| Formula | System | Theory | Remark | Segregation energy from the sixth atomic layer to the second atomic layer (a fourfold site) (negative if favourable) [eV] | Segregation energy from the sixth atomic layer to the second atomic layer (a threefold site) (negative if favourable) [eV] | Segregation energy from the sixth atomic layer to the fourth atomic layer (negative if favourable) [eV] |
|---|---|---|---|---|---|---|
| clean cation-polar (A) GaAs(111)-2×2 surface | neutral Te atom on As's site, 1.66 nm² supercell | RPBE//r2SCAN+rVV10 | r2SCAN+rVV10 missed its lab check; may include the trapping of the dopant's carrier | -0.26 | -0.34 | -0.15 |